{"formula": "TaNb3N4", "sg": "C2/m", "case": "at 5 GPa", "xc": "DFT-r2SCAN", "length of lattice vector a [angstrom]": 10.27, "b lattice parameter [angstrom]": 3.082, "c lattice constant [angstrom]": 5.445, "mass density [g/cm3]": 10.07, "mean NN distance [angstrom]": 2.143, "minimum first-shell distance around Nb [angstrom]": 2.188}
{"formula": "TaNb₂WC₄", "sg": "#25", "case": "+3% (001) biaxial strain", "xc": "DFT-PBEsol", "length of lattice vector a [angstrom]": 2.935, "b lattice parameter [angstrom]": 3.074, "c lattice constant [angstrom]": 10.19, "mass density [g/cm3]": 10.82, "mean NN distance [angstrom]": 2.254, "minimum first-shell distance around C [angstrom]": 2.195}
{"formula": "CdSn5O6", "sg": "Cm", "xc": "PBE+D3(BJ)", "length of lattice vector a [angstrom]": 10.31, "b lattice parameter [angstrom]": 5.457, "c lattice constant [angstrom]": 7.667, "mass density [g/cm3]": 6.394, "mean NN distance [angstrom]": 2.202, "conventional-cell β [deg]": 105.1}
{"formula": "tetragonal perovskite KNbO₃", "case": "-0.8% (001) biaxial strain", "measured": "unstrained KNbO3 (orthorhombic, Amm2): density 4.621 g/cm³ (single crystal); unstrained KNbO3 (tetragonal perovskite, P4mm): a = 3.996, c = 4.063 Å (powder neutron diffraction)", "xc": "DFT-PBE", "length of lattice vector a [angstrom]": 3.962, "c lattice constant [angstrom]": 4.292, "mass density [g/cm3]": 4.436, "mean NN distance [angstrom]": 2.089, "minimum first-shell distance around Nb [angstrom]": 1.826, "longest Nb–X distance (X = first-shell neighbor) [angstrom]": 1.997}
{"formula": "W₃S₅Se", "case": "nanosheet, uniaxial strain ε_xx = +1.5%, x ∥ shortest lattice vector", "xc": "DFT-r2SCAN", "length of lattice vector a [angstrom]": 3.253, "b lattice parameter [angstrom]": 16.58, "mean NN distance [angstrom]": 2.418, "height difference Δz between the highest and lowest atoms [angstrom]": 3.284, "minimum first-shell distance around S [angstrom]": 2.399, "longest S–X distance (X = first-shell neighbor) [angstrom]": 2.424}
{"formula": "Ta5HfC3Si3", "sg": "Cm", "xc": "DFT-PBEsol", "length of lattice vector a [angstrom]": 19.80, "b lattice parameter [angstrom]": 3.133, "c lattice constant [angstrom]": 5.535, "mass density [g/cm3]": 11.96, "mean NN distance [angstrom]": 2.261, "conventional-cell β [deg]": 103.2}
{"formula": "Ba2SnTiO6", "sg": "P4/mmm", "case": "-1% biaxial strain in the (110) plane", "xc": "DFT-PBEsol", "length of lattice vector a [angstrom]": 4.049, "c lattice constant [angstrom]": 7.995, "mass density [g/cm3]": 6.807, "mean NN distance [angstrom]": 2.150, "minimum first-shell distance around Ba [angstrom]": 2.802, "longest Ba–X distance (X = first-shell neighbor) [angstrom]": 2.889}
{"formula": "GaAl₂N₃", "sg": "#8", "case": "+3.6% (001) biaxial strain", "xc": "DFT-PBE", "length of lattice vector a [angstrom]": 11.99, "b lattice parameter [angstrom]": 3.273, "c lattice constant [angstrom]": 7.314, "mass density [g/cm3]": 3.980, "mean NN distance [angstrom]": 1.933, "minimum first-shell distance around Ga [angstrom]": 1.974}